{"compound": "HfTa4VC4", "space_group": "P2/m, no. 10", "system": "B-for-C substitution (B_C) (next to 2 Hf, 3 Ta and 1 V), on 1 of 16 sublattice sites", "method": "r2SCAN", "electronic density of states near the Fermi level (within about 0.4 eV) [states/eV per atom]": 0.298}
{"compound": "La2PdZnO6", "space_group": "R-3, no. 148", "method": "r2SCAN", "computed widest DOS gap near the Fermi level EF [eV]": 1.774, "computed highest occupied to lowest unoccupied eigenvalue gap [eV]": 1.774}
{"compound": "RhPt8Pd2(001) slab", "space_group": "C2/m, no. 12", "system": "d_slab = 5.9 Å", "method": "r²SCAN+D3(BJ)-ATM", "electronic density of states near the Fermi level (within about 0.2 eV) [states/eV per atom]": 1.502}
{"compound": "InAuAs2(010) slab", "space_group": "C2/m, no. 12", "system": "d_slab = 5.5 Å", "method": "r2SCAN", "mean nearest-neighbour distance [Å]": 2.587, "height difference between the highest and lowest nuclei in the film [Å]": 3.978, "minimum interatomic distance [Å]": 2.458}
{"compound": "InGa3Al3N7", "space_group": "Cm, no. 8", "method": "PBEsol", "V/N [Å³/atom]": 11.5}
{"compound": "Sr4Au3Bi", "space_group": "I4/mmm, no. 139", "system": "neutral vacant Au site (VAu) (8-fold site), cell size N_atoms = 32", "method": "r²SCAN+D4", "electronic density of states near the Fermi level (within about 0.4 eV) [states/eV per atom]": 0.501}
{"compound": "rutile-type iridium oxide(100) slab", "system": "d_slab = 4.5 Å", "method": "r2SCAN", "WF [eV]": 6.12}
{"compound": "ordered Ge0.3125Si0.6875", "space_group": "P3m1, no. 156", "system": "neutral vacant Ge site (VGe) (site 2 of 5), 64-atom supercell, Si-rich conditions", "method": "LDA", "remark": "doubtful: it includes the strain energy of another functional's geometry", "defect formation enthalpy ΔHf [eV]": 2.88}
{"compound": "ordered Hf0.75Zr0.25S2", "system": "freestanding sheet", "method": "HSE06", "CBM depth below vacuum [eV]": 4.97}
{"compound": "Rb2Cu2TiS4", "space_group": "P42/mcm, no. 132", "system": "Cd-for-Cu substitution (CdCu), on 1 of 8 sublattice sites", "method": "SOGGA11", "remark": "doubtful: the moment doesn't fit the electron count, so bands are partly filled on this k-mesh", "total spin moment per cell [μ_B]": 0.896, "highest spin moment of any atom [μ_B]": 0.292}
{"compound": "NbIr(100) slab", "space_group": "Pmma, no. 51", "system": "d_slab = 6.8 Å", "method": "TM", "WF [eV]": 4.64}
{"compound": "SnHgSe2", "space_group": "R3m, no. 160", "system": "freestanding sheet, 3-layer slab", "method": "LDA", "computed energy band gap [eV]": 0.00}